First-principles data

At the an optimally tuned hybrid with spin-orbit coupling level, CaMg₂As₂ (P3̄m1) shows a calculated VBM–CBM gap of 2.1 eV. At the r²SCAN level, Mn₃GaN (Pm3̄m) shows an incompressibility of 109 GPa. At the PBE against the same mixture level, BaCo₁₂B₆ (R3̄m) (compare: mixture) shows a formation energy from competing phases (GGA-PBE) of -80 meV per atom. According to r²SCANh, TlIO₃ (R3m) has a calculated VBM–CBM gap of 3.9 eV. According to r²SCAN+rVV10, KTl₄AgS₃ (Cm) has a magnetic moment per atom of 0.0 μB per atom. At the HSE06 level, Na₂BaSn (P6₃mc) shows a calculated minimum direct band gap of 0.53 eV, a density of 3.51 g/cc and a ΔE vs. competing phases of 3 meV per atom. According to r²SCAN, LiScGe2O6 (R-3) has an enthalpy of formation of -2.4 eV per atom. According to r²SCAN, KLiFeO(PO₄) (P2₁) has a density of 2.78 g/cc, a ΔE vs. competing phases of 60 meV per atom and an energy of cohesion of 4.97 eV per atom.